First-principles data

When Ti2HfCN2 in Imm2 is calculated with r²SCAN, the volume per atom is 11 A^3/atom. We ran HSE06@PBE on PbAl2SnO6 in R3 (remark: doubtful) and found that its theoretical largest gap near E_F is 2.309 eV. When the (010) surface of GeSi2N4 in P21/m (4.4 Å film) is calculated with revPBE+D3, the EA is 5.0 eV. When a substitutional sulfur impurity at the tellurium site (next to 6 Ge) in Sc2Ge2Te5 in P-3m1 (1 in 20) is calculated with r²SCAN+rVV10, the unit-cell parameter a is 4.148 Å, the cell length c is 17.01 Å, the average distance from the impurity site to the 6 nearest atoms is 2.803 Å and the change in cell volume per atom is -1.483 %. When the (0 0 1) surface of B20 cobalt monosilicide in P213 (13.2 Å film) is calculated with GGA-PBE, the work function Φ is 4.5 eV. When CoSi (P213) is measured, the work function is 4.87 eV (polycrystal). When a two-dimensional (2D) nanosheet of palladium thiophosphate in P-3m1 (2 layers) is calculated with r²SCAN+D3(BJ), the cleaving energy is 0.4 J/m^2. We ran GGA-PBEsol on Au2Cu5 in C2/m and found that its shortest interatomic contact is 2.487 Å. When the (0 1 0) surface of ordered Zr0.5Ti0.5NbN2 in C2/m (7.8 Å film) is calculated with GGA-PBE, the surface energy σ is 2.5 J/m^2. We ran GGA-PBEsol on nickel diarsenide in C2/c and found that its shortest interatomic contact is 2.284 Å. We ran LDA on a substitutional barium impurity at the potassium site in ordered Rb0.5K0.5H in R-3m (1 in 7) (remark: doubtful: it includes the strain energy of another functional's geometry) and found that its substitution energy is 0.2 eV. We ran GGA-PBEsol on the (1 1 0) surface of ordered Mg0.5Cd0.5Se in I-42d (8.5 Å film) and found that its EA is 4.0 eV. When Ru3RhCo2Al6 in Cmmm is calculated with vdW-DF2, the volume per atom is 14 A^3/atom. We ran GGA-PBEsol on RuFe2Ni in P4/mmm and found that its volume per atom is 12 A^3/atom. We ran GGA-PBEsol on the (0 1 0) surface of ordered Al0.5Ga0.5P0.5As0.5 in Pmc21 (20.4 Å film) and found that its theoretical lowest direct bandgap is 1.167 eV. We ran r²SCAN on a substitutional bismuth impurity at the tin site in GeSiCSn in R3m (1 in 7) (remark: doubtful) and found that its DOS within ~0.4 eV of E_F is 0.125 states/eV per atom. We ran PET-OMat-S (machine-learned potential) on the (1 1 0) surface of MgHfN2 in I-42d (3.4 Å film) and found that its surface energy σ is 1.7 J/m^2. We ran GGA-PBEsol on the (11-20) surface of hexagonal close-packed aluminum (10.0 Å film) and found that its work function Φ is 4.1 eV. In the lab, Al (Fm-3m) shows a work function of 4.25 eV (approximate value). We ran GGA-PBE on the (0 1 0) surface of CoNiGe2 in Pmn21 (21.3 Å film) and found that its average nearest-neighbour interatomic distance is 2.351 Å, its height difference between the highest and lowest nuclei in the film is 20.53 Å and its shortest interatomic contact is 2.330 Å. When neutral oxygen in an interstitial position in ordered In0.5Ga0.5Te in P2/m (24-atom cell) is calculated with GGA-PBEsol, the DOS within ~0.4 eV of E_F is 0.406 states/eV per atom. We ran GGA-PBE on the (11-20) surface of Y4CdAs4S in R3m (9.0 Å film) and found that its ionization energy is 4.5 eV. When Mg2CdZnO4 in P4mm is calculated with GGA-PBEsol, the E_form is -1.9 eV per atom. When Cd4Hg4SSeTe6 in Pmm2 is calculated with GGA-PBE, the E_form is -0.3 eV per atom. We ran GGA-PBEsol on the (100) surface of VGeO4 in Cmmm (6.3 Å film) and found that its surface energy σ is 0.6 J/m^2. When Mg2Ge2C2SeS in Fmm2 is calculated with rSCAN, the effective mass of electrons is 0.36 m₀.